Formula	Symmetry	System	Theory	Remark	Result
AgGeSeS2	C2/m	-	PBEsol	-	calculated VBM–CBM gap 0.00 eV
BaBi2O4	C2/m	biaxially strained by +2.4% in the (100) plane	RS-DDH	-	calculated VBM–CBM gap 4.23 eV
ordered SrSe0.25Te0.75	Cmmm	-	r²SCAN	-	calculated direct band gap 2.149 eV
H2SeCl	P1	at a pressure of 4 GPa	r²SCAN+D3(BJ)	-	frequency of the lowest Γ-point optical mode (negative values denote imaginary frequencies) 36.72 cm^-1
BaAgAuF6	C2	-	revPBE0	-	average volume per atom 20.3 Å³ per atom
Ga2AlN2Sb	Cm	-	r²SCAN	-	enthalpy of formation -0.38 eV/atom
Sb4AlNAs4	I-4	-	r²SCAN	without LO-TO splitting	highest-frequency Γ mode without LO–TO splitting 390 cm^-1
ScAgGa	P-6m2	uniaxial [1-100] strain of +1.5%, laterally clamped	HISS	-	frequency of the lowest Γ-point optical mode (negative values denote imaginary frequencies) 96.06 cm^-1
In4PAsSb2	R3m	-	r²SCAN	-	lattice parameter a 4.442 angstrom; c-axis length 43.62 angstrom; density 5.404 g/cm3; mean nearest-neighbor separation 2.677 angstrom
VP2	C2/m	-1.6% uniaxial deformation along [001]	r²SCAN	without LO-TO splitting	highest-frequency Γ mode without LO–TO splitting 454 cm^-1
WNbCN	Pmma	on the lattice of TaNbCN	PBEsol	-	calculated VBM–CBM gap 0.00 eV
Ba2MgO3	Immm	-	r²SCAN	-	enthalpy of formation -2.58 eV/atom
Cs2KRhH6	Fm-3m	-	PBEsol	-	frequency of the lowest Γ-point optical mode (negative values denote imaginary frequencies) 68.19 cm^-1
Li5AgCu4	Cmmm	-2.25% uniaxial deformation along [100]	PBEsol	without LO-TO splitting	highest-frequency Γ mode without LO–TO splitting 456 cm^-1
ordered ScSe0.5Te0.5	R3m	-	optPBE-vdW	-	average volume per atom 23.5 Å³ per atom
ordered Hg0.75Zn0.25Te	Pm	-3.6% uniaxial deformation along [100]	Stillinger-Weber (force field)	-	strain energy 6.369 meV per atom; axial stress under uniaxial loading (tensile positive) -1.724 GPa
Sn2GeSTe2	P3m1	at a pressure of 8 GPa	r²SCAN	without LO-TO splitting	highest-frequency Γ mode without LO–TO splitting 220 cm^-1
In3Al2P3As2	Imm2	-	PBEsol	without LO-TO splitting	highest-frequency Γ mode without LO–TO splitting 406 cm^-1
Ag2ZrTeO6	R3	-	PBEsol	doubtful	average high-frequency dielectric constant 5.732; direction-averaged n(0) 2.394
cubic CaGeO3 perovskite	Pm-3m	-	AM05	-	maximum zone-centre vibrational frequency of the computational cell 891.9 cm^-1
TaMo8	I4/mmm	at 3 GPa	MACE-MPA-0 (machine-learned potential)	without LO-TO splitting	highest-frequency Γ mode without LO–TO splitting 264 cm^-1
Sr3Ag2Mg2P4	P-3m1	biaxially strained by +2% in the (10-10) plane	optB86b-vdW	-	calculated direct band gap 0.327 eV
Fe7Ni	Im-3m	-	PBEsol	-	frequency of the lowest Γ-point optical mode (negative values denote imaginary frequencies) 151.7 cm^-1
IrPdO2	R-3m	-	r²SCAN	-	average DOS within approximately ±0.2 eV of the Fermi level 0.216 states/eV per atom; average Fermi velocity 4.194 10⁵ m/s; polarization-averaged intraband plasma energy 3.059 eV; Drude plasma frequency for light polarized in the basal plane 3.723 eV; orientation-averaged ρλ product 26.27 10⁻¹⁶ Ω m²; product of resistivity and electron mean free path in the ab plane 17.75 10⁻¹⁶ Ω m²
Na2LaBiSe2S2	P2/m	-	r²SCAN	doubtful	electron effective mass m* 0.40 m₀
Mg3CdZn4S8	P3m1	-	r²SCAN	-	frequency of the lowest Γ-point optical mode (negative values denote imaginary frequencies) 29.07 cm^-1; Tr(κL)/3 at 300 K 9.264 W/(m K); κL perpendicular to c at 300 K 11.39 W/(m K); κph ∥ c at 300 K 5.022 W/(m K); mean κ_lat of the monoisotopic crystal at T = 300 K 9.673 W/(m K)
TiWS2Te2	P-6m2	-2% uniaxial strain along [11-20]	HSEsol	-	calculated VBM–CBM gap 0.00 eV
CaTiZnGa	F-43m	using the CaScZnGa cell parameters	LDA	-	net spin moment 0.10 μB per atom
TiAl2	Cmmm	-	EAM (force field)	without LO-TO splitting	highest-frequency Γ mode without LO–TO splitting 290 cm^-1
V2Pt3Zn	P4/mmm	-0.75% uniaxial deformation along [001]	HSE06	-	average volume per atom 13.9 Å³ per atom
Sn3Se4	Pbam	using the Pb3Se4 cell parameters	PBEsol	-	mean nearest-neighbor separation 2.738 angstrom; average Sn-site bond length (first coordination sphere) 3.001 angstrom
NiPdO2	I4122	-	PBEsol	-	average volume per atom 10.9 Å³ per atom